Computed values

formula; theory; adatom–P bond length (shortest) at the lowest-barrier diffusion transition state [Å]; adatom z coordinate at the saddle point of the easiest hop, with the clean surface's topmost atom at z = 0 [Å]; Bader charge at the transition state for the most favourable hop [e]; adatom local spin magnetic moment, magnitude, by Hirshfeld analysis at the saddle of the minimum-barrier hop [μ_B]
single ruthenium adatom on a bare InP(110) surface; r²SCAN+rVV10; 2.27; -0.34; -0.02; 1.53